First-principles data

We ran HSE06 on r²SCAN geometries on an In atom (bonded to 5 O; to 4 O without the defect; 3.97 Å from the defect) at an O vacancy with one H 4.4 Å away (charge +1; as H on metal; the missing O was bonded to 1 In and 2 Ga; the metals nearest to the vacant site are Ga at 2.1 Å, Ga at 2.5 Å, In at 2.7 Å, In at 3.1 Å and Ga at 3.2 Å) in amorphous In-Ga-O with In:Ga = 2:1 (remark: such values missed their lab check, which had only other elements; a learned potential made the glass) and found that its quadrupole coupling C_Q of ¹¹⁵In is -359 MHz. When an In atom (bonded to 6 O; to 5 O without the defect; 3.90 Å from the defect) at an O vacancy holding one H (charge +1; as H on metal; the missing O was bonded to 4 In; nearest metals In at 2.0 Å, In at 2.4 Å, In at 2.4 Å, In at 2.9 Å and In at 3.4 Å) in amorphous In-Zn-O with In:Zn = 5:1 is calculated with LAK on r²SCAN geometries (remark: such values missed their lab check, which had only other elements; a learned potential made the glass), the quadrupole coupling C_Q of ¹¹⁵In is 298 MHz. When an In atom (bonded to 5 O; to 6 O without the defect; 2.41 Å from the defect) at an O vacancy holding one H (charge -1; as H on metal; the missing O was bonded to 3 In and 1 Ga; nearest metals Ga at 1.5 Å, In at 2.4 Å, In at 2.4 Å, In at 2.5 Å and Ga at 3.6 Å) in amorphous In-Ga-O with In:Ga = 1:1 is calculated with r2SCAN (remark: such values missed their lab check, which had only other elements; a learned potential made the glass; it may ionize in a larger cell; metals trap two of the electrons, and in HSE06 such forms are almost never as stable as charge +1), the quadrupole coupling C_Q of ¹¹⁵In is 216 MHz and the field-gradient asymmetry η is 0.39.